{"compound": "4H-SiC", "space_group": "P63mc", "system": "C on Si's site next to F on C's site, 4H polytype, charge 0, spin 1/2, on the hexagonal site of Si and the quasi-cubic site of C, about Cs symmetry, nucleus: Si with 4 C at 1.87 to 2.00 Å, 3.22 Å from the atom with the most spin", "method": "HSE06", "remark": "the isotropic part lacks core polarization", "isotropic ²⁹Si hyperfine coupling a [MHz]": -73.4, "axial ²⁹Si hyperfine coupling b (A∥ = a + 2b) [MHz]": -7.39}
{"compound": "diamond cubic Si", "space_group": "Fd3̄m, cubic", "system": "substitutional Zn complexed with the Na interstitial (Zn_Si–Naᵢ), charge 0, spin 1/2, about Cs symmetry, nucleus: Si with 3 Si at 2.33 to 2.41 Å, 1 Zn at 2.71 Å and 1 Na at 2.77 Å, with the most spin", "method": "r²SCAN on HSE06 geometries", "remark": "probably depends on the cell's size; the isotropic part lacks core polarization", "isotropic ²⁹Si hyperfine coupling a [MHz]": -101, "axial ²⁹Si hyperfine coupling b (A∥ = a + 2b) [MHz]": -32.6}
{"compound": "α-quartz SiO2", "space_group": "P3221", "system": "Mg on Si's site next to Mg on Si's site, charge -1, spin 1/2, about C1 symmetry, nucleus: Si with 4 O at 1.60 to 1.70 Å, 2.63 Å from the atom with the most spin", "method": "HSE06", "remark": "the isotropic part lacks core polarization", "isotropic ²⁹Si hyperfine coupling a [MHz]": 9.38, "axial ²⁹Si hyperfine coupling b (A∥ = a + 2b) [MHz]": -0.72}
{"compound": "beta-Si₃N₄", "system": "Nb-for-Si substitution (Nb_Si), charge -1, spin 1, about Cs symmetry, nucleus: Si with 4 N at 1.67 to 1.78 Å, 2.84 Å from the atom with the most spin", "method": "PBEsol on HSE06 geometries", "remark": "the isotropic part lacks core polarization", "isotropic ²⁹Si hyperfine coupling a [MHz]": -19.6, "axial ²⁹Si hyperfine coupling b (A∥ = a + 2b) [MHz]": -0.41}
{"compound": "HfSiO4", "space_group": "I41/amd", "system": "P on Si's site next to P on Si's site, charge +1, spin 1/2, about C1 symmetry, nucleus: Si with 4 O at 1.62 to 1.63 Å, 5.51 Å from the atom with the most spin", "method": "HSE06", "remark": "this charge is never the stable one; the isotropic part lacks core polarization", "isotropic ²⁹Si hyperfine coupling a [MHz]": -1.77, "axial ²⁹Si hyperfine coupling b (A∥ = a + 2b) [MHz]": -0.21}
{"compound": "sinoite (Si₂N₂O)", "system": "vanadium-for-Si substitution, charge -1, spin 1, about C1 symmetry, nucleus: Si with 1 O at 1.64 Å and 3 N at 1.67 to 1.74 Å, 3.0 Å from the atom with the most spin, mean of 2 alike", "method": "r²SCAN on HSE06 geometries", "remark": "the isotropic part lacks core polarization", "isotropic ²⁹Si hyperfine coupling a [MHz]": -14.4, "axial ²⁹Si hyperfine coupling b (A∥ = a + 2b) [MHz]": -0.78}
{"compound": "zinc-blende SiGe", "system": "Fe-for-Si substitution (Fe_Si), an ordered alloy, charge 0, spin 2, about C3v symmetry, nucleus: Si with 4 Ge at 2.40 to 2.42 Å, 3.92 Å from the atom with the most spin, mean of 3 alike", "method": "r²SCAN on HSE06 geometries", "remark": "a mean over unlike nuclei or directions; the isotropic part lacks core polarization", "isotropic ²⁹Si hyperfine coupling a [MHz]": -5.09, "axial ²⁹Si hyperfine coupling b (A∥ = a + 2b) [MHz]": -0.76}